With r2SCAN+U, we obtain for α-TeO<sub>2</sub> (no spin) a density of 5.86 g/cm³. In experiments on TeO2 (paratellurite, P41212), the density is 6 g/cm³ (293 K). Calculations on B2 MgLa (space group No. 221) with r2SCAN+rVV10 yield a net magnetic moment of 0.00 μB/atom. Calculations on Be on Ga's site in Ga7AlP8 (space group F-43m) with a hydrogen-like model (on r2SCAN's band mass) (remark: a hydrogen-like estimate) yield a defect's acceptor level, above the valence-band top of 0.07 eV and a defect's deepest level, from the nearer band edge of 0.07 eV. With r2SCAN+rVV10, we obtain for BiGaLaSb (space group No. 20) a formation energy of -0.77 eV/atom. With r2SCAN+U, we obtain for MoFeLaCaO<sub>6</sub> (space group No. 7) a density of 5.82 g/cm³ and an energy above competing phases of 17 meV/atom. With DFT (r2SCAN), we obtain for Sn<sub>2</sub>CaBa<sub>3</sub>O<sub>6</sub> (10-11) (space group No. 164) a surface energy of 0.76 J/m2. With r2SCAN+rVV10, we obtain for Sr2Mg(BO3)2 (space group C2/m) a shear modulus of 56 GPa and a Young's modulus of 144 GPa. With DFT (r2SCAN), we obtain for Th<sub>3</sub>GeO<sub>8</sub> (1 0 3) (space group No. 121) a surface energy of 1.26 J/m2. Calculations on VAl<sub>15</sub>Y<sub>16</sub>O<sub>48</sub> (0 1 1) (space group No. 2) with DFT (r2SCAN) yield a surface energy of 1.69 J/m2. With DFT (r2SCAN), we obtain for Hf<sub>2</sub>MgN<sub>3</sub> (space group No. 62) a formation energy of -1.77 eV/atom. With DFT (r2SCAN), we obtain for MoSn<sub>3</sub>Ti<sub>16</sub>O<sub>40</sub> (space group No. 1) a shear modulus of 100 GPa and a Young's modulus of 256 GPa. With DFT (r2SCAN), we obtain for Ru<sub>3</sub>MoP<sub>2</sub> (0 1 0) (space group No. 26) a surface energy of 2.15 J/m2.